formula & system & method & remark & result \\
\hline
wurtzite AlN with In on 8.33% of the cation sites, with the dopants confined to every second basal plane & stress-free, Al44In4N48 cell, single domain & r2SCAN & not checked against measurements & piezoelectric stress constant e33 1.38 C/m²; piezoelectric stress constant e31 -0.57 C/m²; piezoelectric stress constant e15 -0.32 C/m²; e31,f -0.96 C/m² \\
wurtzite AlN with Sc on 33.3% of the cation sites, with the dopants filling adjacent basal planes in turn & stress-free, Al32Sc16N48 cell, single domain & r2SCAN & - & piezoelectric stress constant e33 1.55 C/m²; piezoelectric stress constant e31 -0.50 C/m²; piezoelectric stress constant e15 -0.38 C/m²; e31,f -1.20 C/m² \\
Sn-substituted Pca2₁ ZrO$_{2}$, 12.5% of cation sites & cell and ions relaxed to zero stress, single Zr$_{28}$Sn$_{4}$O$_{64}$ SQS cell, single-domain state, 1 along the long axis, 3 along P measured from the fluorite phase & LDA & not checked against measurements & piezoelectric stress constant e33 -2.24 C/m²; piezoelectric stress constant e31 -2.15 C/m²; piezoelectric stress constant e32 -1.97 C/m²; piezoelectric stress constant e15 -0.28 C/m²; piezoelectric stress constant e24 0.59 C/m² \\
polar orthorhombic (Pca21) HfO2 with Be on 3.12% of the cation sites and compensating vacancies on 1.56% of the O sites & (111) film at +2% biaxial strain, one quasi-random Hf31BeO63 cell, single domain, axis 1 the long one and 3 along the polarization as counted from fluorite & PBEsol & not checked against measurements & piezoelectric stress constant e33 -1.63 C/m²; piezoelectric stress constant e31 -2.30 C/m²; piezoelectric stress constant e32 -1.57 C/m²; piezoelectric stress constant e15 -0.25 C/m²; piezoelectric stress constant e24 0.63 C/m² \\
vacancy-compensated Ni-doped Pca2₁ ZrO$_{2}$, Ni on 9.38% of cation sites and vacancies on 4.69% of O sites & cell and ions relaxed to zero stress, single Zr$_{29}$Ni$_{3}$O$_{61}$ SQS cell, single-domain state, 1 along the long axis, 3 along P measured from the fluorite phase & r2SCAN & not checked against measurements & piezoelectric stress constant e33 -0.67 C/m²; piezoelectric stress constant e31 -0.29 C/m²; piezoelectric stress constant e32 -1.43 C/m²; piezoelectric stress constant e15 0.12 C/m²; piezoelectric stress constant e24 0.81 C/m² \\
vacancy-compensated Er-doped Pca2₁ ZrO$_{2}$, Er on 6.25% of cation sites and vacancies on 1.56% of O sites & cell and ions relaxed to zero stress, single Zr$_{30}$Er$_{2}$O$_{63}$ SQS cell, single-domain state, 1 along the long axis, 3 along P measured from the fluorite phase & HSE06 & not checked against measurements & piezoelectric stress constant e33 -1.19 C/m²; piezoelectric stress constant e31 -1.58 C/m²; piezoelectric stress constant e32 -1.64 C/m²; piezoelectric stress constant e15 -0.24 C/m²; piezoelectric stress constant e24 0.63 C/m² \\
polar orthorhombic (Pca21) Hf0.5Zr0.5O2 with Sr on 9.38% of the cation sites and compensating vacancies on 4.69% of the O sites & stress-free, one quasi-random Zr15Hf14Sr3O61 cell, single domain, axis 1 the long one and 3 along the polarization as counted from fluorite & HSE06 & not checked against measurements & piezoelectric stress constant e33 -1.10 C/m²; piezoelectric stress constant e31 -0.99 C/m²; piezoelectric stress constant e32 -1.16 C/m²; piezoelectric stress constant e15 0.05 C/m²; piezoelectric stress constant e24 0.53 C/m² \\
wurtzite Al$_{0.67}$Sc$_{0.33}$N in which Be replaces 18.8% of the cations and 6.25% of the N sites are left vacant for charge compensation & zero stress, single Al$_{23}$Sc$_{16}$Be$_{9}$N$_{45}$ SQS, monodomain state & PBEsol & not checked against measurements & piezoelectric stress constant e33 2.92 C/m²; piezoelectric stress constant e31 -0.62 C/m²; piezoelectric stress constant e15 -0.08 C/m²; e31,f -2.86 C/m² \\
polar orthorhombic (Pca21) ZrO2 with Ga on 6.25% of the cation sites and compensating vacancies on 1.56% of the O sites & (111) film at +1% biaxial strain, one quasi-random Zr30Ga2O63 cell, single domain, axis 1 the long one and 3 along the polarization as counted from fluorite & PBEsol & not checked against measurements & piezoelectric stress constant e33 -1.18 C/m²; piezoelectric stress constant e31 -1.54 C/m²; piezoelectric stress constant e32 -1.82 C/m²; piezoelectric stress constant e15 -0.26 C/m²; piezoelectric stress constant e24 0.99 C/m² \\
vacancy-compensated Be-doped Pca2₁ Hf$_{0.5}$Zr$_{0.5}$O$_{2}$, Be on 3.12% of cation sites and vacancies on 1.56% of O sites & Zr$_{16}$Hf$_{15}$BeO$_{63}$ SQS (one configuration), (001) film, in-plane strain 0% biaxial, single domain, long axis labelled 1, polarization axis labelled 3 with its sense taken from the fluorite parent & PBEsol & not checked against measurements & piezoelectric stress constant e33 -1.31 C/m²; piezoelectric stress constant e31 -1.32 C/m²; piezoelectric stress constant e32 -1.48 C/m²; piezoelectric stress constant e15 -0.20 C/m²; piezoelectric stress constant e24 0.71 C/m² \\
vacancy-compensated Ca-doped Pca2₁ HfO$_{2}$, Ca on 3.12% of cation sites and vacancies on 1.56% of O sites & Hf$_{31}$CaO$_{63}$ SQS (one configuration), (111) film, in-plane strain -3% biaxial, single domain, long axis labelled 1, polarization axis labelled 3 with its sense taken from the fluorite parent & r2SCAN+rVV10 & not checked against measurements & piezoelectric stress constant e33 -2.07 C/m²; piezoelectric stress constant e31 -0.97 C/m²; piezoelectric stress constant e32 -1.73 C/m²; piezoelectric stress constant e15 -0.08 C/m²; piezoelectric stress constant e24 0.66 C/m² \\
wurtzite ZnO alloyed with Li and Al at 8.33% and 8.33% of the cation sites, respectively & zero stress, single Zn$_{40}$Li$_{4}$Al$_{4}$O$_{48}$ SQS, monodomain state & LDA & not checked against measurements & piezoelectric stress constant e33 1.27 C/m²; piezoelectric stress constant e31 -0.69 C/m²; piezoelectric stress constant e15 -0.50 C/m²; e31,f -1.35 C/m² \\
wurtzite-structure GaN with 16.7% of its cation sites occupied by Gd & single-domain (0001) epitaxial film, -1% biaxial strain, alloy modeled by one Ga$_{40}$Gd$_{8}$N$_{48}$ SQS & r2SCAN & not checked against measurements & piezoelectric stress constant e33 0.92 C/m²; piezoelectric stress constant e31 -0.58 C/m²; piezoelectric stress constant e15 -0.39 C/m²; e31,f -0.93 C/m² \\
polar Pca2₁ ZrO$_{2}$ with cation-site fractions of 3.12% Y and 3.12% V & cell and ions relaxed to zero stress, single Zr$_{30}$YVO$_{64}$ SQS cell, single-domain state, 1 along the long axis, 3 along P measured from the fluorite phase & r2SCAN+rVV10 & not checked against measurements & piezoelectric stress constant e33 -1.81 C/m²; piezoelectric stress constant e31 -2.20 C/m²; piezoelectric stress constant e32 -2.10 C/m²; piezoelectric stress constant e15 -0.38 C/m²; piezoelectric stress constant e24 0.74 C/m² \\
wurtzite AlN alloyed with Zn and Ti at 16.7% and 16.7% of the cation sites, respectively & zero stress, single Al$_{32}$Zn$_{8}$Ti$_{8}$N$_{48}$ SQS, monodomain state & r2SCAN+rVV10 & not checked against measurements & piezoelectric stress constant e33 1.61 C/m²; piezoelectric stress constant e31 -0.54 C/m²; piezoelectric stress constant e15 -0.24 C/m²; e31,f -1.21 C/m² \\
ZrO$_{2}$ (polar orthorhombic, Pca2_1) co-doped with Al on 3.12% and Ga on 3.12% of cation sites, with charge-compensating vacancies on 1.56% of the O sublattice & cell and ions relaxed to zero stress, single Zr$_{30}$AlGaO$_{63}$ SQS cell, single-domain state, 1 along the long axis, 3 along P measured from the fluorite phase & PBEsol & not checked against measurements; functionals disagree widely & piezoelectric stress constant e33 -1.58 C/m² \\
vacancy-compensated Yb-doped Pca2₁ ZrO$_{2}$, Yb on 12.5% of cation sites and vacancies on 3.12% of O sites & cell and ions relaxed to zero stress, single Zr$_{28}$Yb$_{4}$O$_{62}$ SQS cell, single-domain state, 1 along the long axis, 3 along P measured from the fluorite phase & LDA & not checked against measurements; the polar phase is strongly distorted; functionals disagree widely; the atoms moved further after the cell was relaxed, which leaves some stress & piezoelectric stress constant e33 0.61 C/m² \\
wurtzite AlN alloyed with Ca and Ta at 8.33% and 4.17% of the cation sites, respectively & zero stress, single Al$_{42}$Ca$_{4}$Ta$_{2}$N$_{48}$ SQS, monodomain state & r2SCAN+rVV10 & not checked against measurements & piezoelectric stress constant e33 1.69 C/m²; piezoelectric stress constant e31 -0.59 C/m²; piezoelectric stress constant e15 -0.33 C/m²; e31,f -1.24 C/m² \\
wz-AlN with O impurities on 6.25% of anion lattice sites, compensated by vacancies on 2.08% of cation lattice sites & (0001) film at +2% biaxial strain, Al47N45O3 cell, single domain & r2SCAN+rVV10 & not checked against measurements & piezoelectric stress constant e33 1.88 C/m²; piezoelectric stress constant e31 -0.56 C/m²; piezoelectric stress constant e15 -0.20 C/m²; e31,f -1.20 C/m² \\
vacancy-compensated Mg-doped Pca2₁ Hf$_{0.5}$Zr$_{0.5}$O$_{2}$, Mg on 6.25% of cation sites and vacancies on 3.12% of O sites & cell and ions relaxed to zero stress, single Hf$_{15}$Zr$_{15}$Mg$_{2}$O$_{62}$ SQS cell, single-domain state, 1 along the long axis, 3 along P measured from the fluorite phase & PBEsol & not checked against measurements & piezoelectric stress constant e33 -0.77 C/m²; piezoelectric stress constant e31 -0.66 C/m²; piezoelectric stress constant e32 -1.10 C/m²; piezoelectric stress constant e15 0.00 C/m²; piezoelectric stress constant e24 0.74 C/m² \\
wurtzite GaN with In on 8.33% of the cation sites & (0001) film at -1% biaxial strain, one quasi-random Ga44In4N48 cell, single domain & LDA & not checked against measurements & piezoelectric stress constant e33 0.75 C/m²; piezoelectric stress constant e31 -0.58 C/m²; piezoelectric stress constant e15 -0.39 C/m²; e31,f -0.78 C/m² \\
polar Pca2₁ HfO$_{2}$ with cation-site fractions of 6.25% La and 6.25% Ta & Hf$_{28}$La$_{2}$Ta$_{2}$O$_{64}$ SQS (one configuration), (001) film, in-plane strain 0% biaxial, single domain, long axis labelled 1, polarization axis labelled 3 with its sense taken from the fluorite parent & r2SCAN+rVV10 & not checked against measurements & piezoelectric stress constant e33 -1.56 C/m²; piezoelectric stress constant e31 -1.83 C/m²; piezoelectric stress constant e32 -1.44 C/m²; piezoelectric stress constant e15 -0.26 C/m²; piezoelectric stress constant e24 0.67 C/m² \\
wurtzite-structure Al$_{0.67}$Sc$_{0.33}$N with 16.7% of its cation sites occupied by Y & single-domain (0001) epitaxial film, -3% biaxial strain, alloy modeled by one Al$_{24}$Sc$_{16}$Y$_{8}$N$_{48}$ SQS & PBEsol & not checked against measurements & piezoelectric stress constant e33 2.16 C/m²; piezoelectric stress constant e31 -0.81 C/m²; piezoelectric stress constant e15 -0.48 C/m²; e31,f -2.26 C/m² \\
polar orthorhombic (Pca21) Hf0.5Zr0.5O2 with Ga on 6.25% of the cation sites and compensating vacancies on 1.56% of the O sites & (001) film at -1% biaxial strain, one quasi-random Hf15Zr15Ga2O63 cell, single domain, axis 1 the long one and 3 along the polarization as counted from fluorite & PBEsol & not checked against measurements & piezoelectric stress constant e33 -0.77 C/m²; piezoelectric stress constant e31 -0.72 C/m²; piezoelectric stress constant e32 -1.49 C/m²; piezoelectric stress constant e15 -0.06 C/m²; piezoelectric stress constant e24 0.99 C/m² \\
vacancy-compensated Y-doped Pca2₁ Hf$_{0.5}$Zr$_{0.5}$O$_{2}$, Y on 12.5% of cation sites and vacancies on 3.12% of O sites & Hf$_{14}$Zr$_{14}$Y$_{4}$O$_{62}$ SQS (one configuration), (001) film, in-plane strain +2% biaxial, single domain, long axis labelled 1, polarization axis labelled 3 with its sense taken from the fluorite parent & r2SCAN+rVV10 & not checked against measurements & piezoelectric stress constant e33 -1.58 C/m²; piezoelectric stress constant e31 -1.94 C/m²; piezoelectric stress constant e32 -1.52 C/m²; piezoelectric stress constant e15 -0.25 C/m²; piezoelectric stress constant e24 0.48 C/m² \\
polar Pca2₁ HfO$_{2}$ with cation-site fractions of 12.5% Y and 12.5% Nb & cell and ions relaxed to zero stress, single Hf$_{24}$Y$_{4}$Nb$_{4}$O$_{64}$ SQS cell, single-domain state, 1 along the long axis, 3 along P measured from the fluorite phase & r2SCAN+rVV10 & not checked against measurements & piezoelectric stress constant e33 -1.64 C/m²; piezoelectric stress constant e31 -2.01 C/m²; piezoelectric stress constant e32 -1.68 C/m²; piezoelectric stress constant e15 -0.30 C/m²; piezoelectric stress constant e24 0.76 C/m² \\
wurtzite AlN alloyed with Li and Ta at 12.5% and 12.5% of the cation sites, respectively & zero stress, single Al$_{36}$Li$_{6}$Ta$_{6}$N$_{48}$ SQS, monodomain state & HSE06 & not checked against measurements & piezoelectric stress constant e33 1.90 C/m²; piezoelectric stress constant e31 -0.66 C/m²; piezoelectric stress constant e15 -0.20 C/m²; e31,f -1.74 C/m² \\
wurtzite ZnO alloyed with Na and Ga at 4.17% and 4.17% of the cation sites, respectively & zero stress, single Zn$_{44}$Na$_{2}$Ga$_{2}$O$_{48}$ SQS, monodomain state & LDA & not checked against measurements & piezoelectric stress constant e33 1.29 C/m²; piezoelectric stress constant e31 -0.66 C/m²; piezoelectric stress constant e15 -0.51 C/m²; e31,f -1.33 C/m² \\
wurtzite-structure AlN with 8.33% of its cation sites occupied by B & single-domain (0001) epitaxial film, 0% biaxial strain, alloy modeled by one Al$_{44}$B$_{4}$N$_{48}$ SQS & PBEsol & not checked against measurements & piezoelectric stress constant e33 1.51 C/m²; piezoelectric stress constant e31 -0.60 C/m²; piezoelectric stress constant e15 -0.29 C/m²; e31,f -1.06 C/m² \\
vacancy-compensated Ni-doped Pca2₁ HfO$_{2}$, Ni on 3.12% of cation sites and vacancies on 1.56% of O sites & cell and ions relaxed to zero stress, single Hf$_{31}$NiO$_{63}$ SQS cell, single-domain state, 1 along the long axis, 3 along P measured from the fluorite phase & PBEsol & not checked against measurements & piezoelectric stress constant e33 -1.19 C/m²; piezoelectric stress constant e31 -1.38 C/m²; piezoelectric stress constant e32 -1.30 C/m²; piezoelectric stress constant e15 -0.21 C/m²; piezoelectric stress constant e24 0.64 C/m² \\
Sn-substituted Pca2₁ ZrO$_{2}$, 3.12% of cation sites & cell and ions relaxed to zero stress, single Zr$_{31}$SnO$_{64}$ SQS cell, single-domain state, 1 along the long axis, 3 along P measured from the fluorite phase & HSE06 & not checked against measurements & piezoelectric stress constant e33 -1.65 C/m²; piezoelectric stress constant e31 -2.47 C/m²; piezoelectric stress constant e32 -1.97 C/m²; piezoelectric stress constant e15 -0.39 C/m²; piezoelectric stress constant e24 0.59 C/m² \\
wurtzite AlN alloyed with Ca and Zr at 8.33% and 8.33% of the cation sites, respectively & single-domain (0001) epitaxial film, +1% biaxial strain, alloy modeled by one Al$_{40}$Ca$_{4}$Zr$_{4}$N$_{48}$ SQS & LDA & not checked against measurements & piezoelectric stress constant e33 2.21 C/m²; piezoelectric stress constant e31 -0.68 C/m²; piezoelectric stress constant e15 -0.32 C/m²; e31,f -1.75 C/m² \\